Computed values

According to HSE06 ΔSCF on r2SCAN+rVV10 geometries, a C atom (in CH3O; bonded to 3 H and O) of the adsorbed product of the step MeOH → OMe* + H* (MeOH dissociates at a bond to H) on bare rutile TiO2(110) (coverage 0.87 per nm²) (remark: not checked against measurements; the product may have lower forms) has a C 1s ΔBE vs. C bonded to 3 H and O in MeOH gas of -0.56 eV.

According to r2SCAN ΔSCF on r2SCAN+rVV10 geometries, a C atom (bonded to H, 2 C and Hf; one of 5 alike) of intact adsorbed HfCp(NMe2)3 on pristine InP (110) facet (at a coverage of 0.68/nm²) (remark: not checked against measurements) has a C 1s CLS (zero at C attached to H, 2 C and Hf in gas-phase Hf(C5H5)(NMe2)3) of 0.18 eV, an initial-state part of the C 1s shift (relative to C bonded to H, 2 C and Hf in gaseous HfCp(NMe2)3) of 1.22 eV and a final-state effect on the C 1s binding-energy shift with respect to C bonded to H, 2 C and Hf in gaseous cyclopentadienyltris(dimethylamido)hafnium of -1.04 eV.

According to HSE06 ΔSCF on r2SCAN+rVV10 geometries, a C atom (bonded to 3 H and Al; C-Al 1.98 Å; one of 2 alike) of intact adsorbed Al2Me6 on hydroxylated α-Al2O3(0001) (15.3 bridging OH/nm²) (at a coverage of 0.73/nm²) (remark: not checked against measurements; partly dissociated, with a bond stretched by over 18%) has a core-level C 1s binding-energy shift (relative to C bonded to 3 H and Al in gaseous Al2Me6) of -1.59 eV.

According to HSE06 ΔSCF on r2SCAN+rVV10 geometries, a C atom (in a molecule with no bond to the surface; bonded to 3 H and C; one of 4 alike) of intact adsorbed SiH3(NiPr2) on amorphous InGaZnO4 with 6.9 OH per nm² (coverage 0.86 per nm²) (remark: not checked against measurements; one small patch, and a learned potential made the glass; the surface is metastable, as it has a lower form) has a C 1s core-electron binding energy shift (ΔCEBE) relative to C bound to 3 H and C in an isolated SiH3(NiPr2) molecule of -0.58 eV.

At the PBEsol ΔSCF on r2SCAN+rVV10 geometries level, a C atom (bonded to 3 H and C; C-C 1.51 Å) of intact adsorbed acetylacetone (enol) on clean diamond(100) in the symmetric-dimer (2×1) structure (at a coverage of 0.99/nm²) (remark: not checked against measurements; at best metastable, as a reacted form is lower) shows a carbon 1s core-electron binding energy shift (ΔCEBE) relative to the C site bonded to 3 H and one C in gaseous H(acac), 1.50 Å from its non-hydrogen neighbor of -1.17 eV.

At the RPBE ΔSCF on r2SCAN+rVV10 geometries level, a C atom (bonded to 3 H and N; C-N 1.44 Å; one of 4 alike) of intact adsorbed Sn(NMe2)4 on bare W(110) (coverage 0.88 per nm²) (remark: not checked against measurements; at best metastable, as a reacted form is lower) shows a vacuum-referenced C 1s binding-energy shift (using the adsorbate-free surface work function) relative to C bonded to 3 H and N in gaseous Sn(NMe2)4 of -1.15 eV.

At the r2SCAN ΔSCF on r2SCAN+rVV10 geometries level, a C atom (bonded to H and 2 C, and to Mo of the surface; C-C 1.48 to 1.50 Å, C-surface Mo 2.15 Å) of intact adsorbed Mo(C6H6)2 on bare Mo(110) (coverage 0.89 per nm²) (remark: not checked against measurements; partly dissociated, with a bond stretched by over 18%) shows a core-level C 1s binding-energy shift (relative to C bonded to H, 2 C and Mo in gaseous Mo(C6H6)2, after adding the adsorbate-free surface's work function) of -1.77 eV, an initial-state part of the C 1s shift (relative to C bonded to H, 2 C and Mo in gaseous Mo(C6H6)2, after adding the adsorbate-free surface's work function) of 0.59 eV and a final-state (screening) part of the C 1s shift (relative to C bonded to H, 2 C and Mo in gaseous Mo(C6H6)2, after adding the adsorbate-free surface's work function) of -2.36 eV.

At the RPBE ΔSCF on r2SCAN+rVV10 geometries level, a C atom (bonded to 3 H and N; C-N 1.46 Å; one of 5 alike) of intact adsorbed SiH(NMe2)3 on bare C54-TiSi2(001) (coverage 0.64 per nm²) (remark: not checked against measurements; the thin slab distorts; the surface is metastable, as it has a lower form; the hole is probably overscreened in this small cell) shows a ΔBE(C 1s) vs. C bonded to 3 H and N in SiH(NMe2)3(g) (adsorbate-free surface work function added) of -0.98 eV.

According to r2SCAN ΔSCF on r2SCAN+rVV10 geometries, a C atom (bonded to H and 2 C; one of 5 alike) of intact adsorbed aniline on hydroxylated monoclinic HfO2(001), with 7.6 bridging OH per nm² (coverage 0.95 per nm²) (remark: not checked against measurements) has a core-level C 1s binding-energy shift relative to C bonded to H and 2 C in gaseous aniline, a mean over 5 such atoms of -0.05 eV, an initial-state part of the C 1s shift (relative to C bonded to H and 2 C in gaseous aniline, a mean over 5 such atoms) of 0.94 eV and a final-state (screening) part of the C 1s shift (relative to C bonded to H and 2 C in gaseous aniline, a mean over 5 such atoms) of -0.99 eV.

At the PBEsol ΔSCF on r2SCAN+rVV10 geometries level, a C atom (bonded to O and Mo; one of 3 alike) of intact adsorbed Mo(CO)6 on bare Pd(111) (coverage 0.95 per nm²) (remark: not checked against measurements; at best metastable, as a reacted form is lower) shows a C 1s core-level shift (work function of the adsorbate-free surface added) with respect to C bound to O and Mo in gaseous molybdenum hexacarbonyl of -2.20 eV.

According to RPBE ΔSCF on r2SCAN+rVV10 geometries, a C atom (in C4CoO4; bonded to O and Co, and to Cu of the surface; one of 6 alike) of reacted Co2(CO)8 (split into 2 × C4CoO4 (on Cu)) on bare Cu(111) (coverage 1.14 per nm²) (remark: not checked against measurements; other products may be lower) has a core-level C 1s binding-energy shift (relative to C bonded to O and Co in gaseous Co2(CO)8, a mean over 6 such atoms, after adding the adsorbate-free surface's work function) of -2.89 eV.

According to HSE06 ΔSCF on r2SCAN+rVV10 geometries, a C atom (bonded to 2 H, N and C; one of 4 alike) of intact adsorbed Hf(NEtMe)4 on hydroxylated (-111) face of monoclinic-phase ZrO2 bearing 4.5 bridging OH groups per square nanometer (at a coverage of 0.75/nm²) (remark: not checked against measurements; at best metastable, as a reacted form is lower; a bond of the surface opens) has a carbon 1s core-electron binding energy shift (ΔCEBE) from C bonded to 2 H, N and C in gaseous tetrakis(ethylmethylamino)hafnium of -1.17 eV.

At the r2SCAN ΔSCF on r2SCAN+rVV10 geometries level, a C atom (in C7H9; bonded to 3 C) of the adsorbed product of the step Ru(EtCp)2 → Ru(EtCp)* + EtCp* on Ir(111) surface with a 1/4 ML (2×2) oxygen overlayer in fcc hollow sites (at a coverage of 0.98/nm²) (remark: not checked against measurements; the product may have lower forms) shows a core-level C 1s binding-energy shift (relative to C bonded to 3 C and Ru in gaseous Ru(EtCp)2, after adding the adsorbate-free surface's work function) of -0.71 eV, an initial-state part of the C 1s shift (relative to C bonded to 3 C and Ru in gaseous Ru(EtCp)2, after adding the adsorbate-free surface's work function) of 2.34 eV and a final-state (screening) part of the C 1s shift (relative to C bonded to 3 C and Ru in gaseous Ru(EtCp)2, after adding the adsorbate-free surface's work function) of -3.05 eV.

At the HSE06 ΔSCF level, a C atom (bonded to 1 H at 1.09 Å and 3 Si at 1.99 to 2.01 Å; 3.7 Å from the defect's centre; 0.5 Å into the amorphous SiO2 from the interface at the Si face (0001) of 4H-SiC) at an O vacancy (charge 0; 2.7 Å into the amorphous SiO2 from the interface at the Si face (0001) of 4H-SiC) in a stack of SiO2 on the polar faces of 4H-SiC (remark: atoms' shifts narrowly missed their lab check; one small model of the interface; includes this model's interface dipole) shows a C 1s CLS vs. the mean BE inside defect-free 4H-SiC of 0.46 eV.

At the PBEsol ΔSCF on r2SCAN+rVV10 geometries level, a C atom (bonded to 3 H and C; one of 4 alike) of intact adsorbed SiH2(NEt2)2 on TaN(100) (cubic, clean, distorted) (at a coverage of 0.65/nm²) (remark: not checked against measurements; the thin slab distorts; the surface is metastable, as it has a lower form; the slab is probably too thin, so it may be 0.4 eV off; the hole is probably overscreened in this small cell) shows a core-level C 1s binding-energy shift (relative to C bonded to 3 H and C in gaseous SiH2(NEt2)2, after adding the adsorbate-free surface's work function) of -0.48 eV.

According to PBEsol ΔSCF on r2SCAN+rVV10 geometries, a C atom (bonded to 2 H, C and S) of intact adsorbed EtSH on adsorbate-free wurtzite-type ZnO(10-10) (at a coverage of 0.75/nm²) (remark: not checked against measurements; at best metastable, as a reacted form is lower) has a C 1s CLS relative to C bonded to 2 H, C and S in gas-phase ethanethiol of -0.40 eV.